DFT results

Formula; Space group; System; Theory; Result
Si3O4NF; Cm; temperature: 300; Boltzmann equation in r2SCAN; mean lattice thermal conductivity in r2SCAN at 300 K 8.43 W/(m K)
half-Heusler FeTiTe; -; temperature: 300; Boltzmann equation in r2SCAN; "mean lattice thermal conductivity in r2SCAN at 300 K 25.2 W/(m K); lattice thermal conductivity in its worst direction at 300 K by the Boltzmann equation in r2SCAN 25.22 W/(m K); ratio of the best direction's lattice thermal conductivity to the worst's at 300 K by the Boltzmann equation in r2SCAN 1.00; mean width of the phonons, as a share of their frequency, at 300 K by the Boltzmann equation in r2SCAN 0.4 %; share of the lattice thermal conductivity that is tunnelling between modes at 300 K by the Boltzmann equation in r2SCAN 0.0 %"
LiReN2; R3m; -; HSE06; calculated least direct gap 2.95 eV
NaRaP; P63/mmc; -; HISS; "calculated band gap by HISS 1.69 eV; calculated excess of the least direct gap over the band gap by HISS 0.00 eV"